## Sr2Ag3GaGe4 (P-4m2)
r2SCAN results
L* (CIELAB colour): 77
CIELAB a* (+ red, − green): -3
CIE b*: 1
chroma C*: 3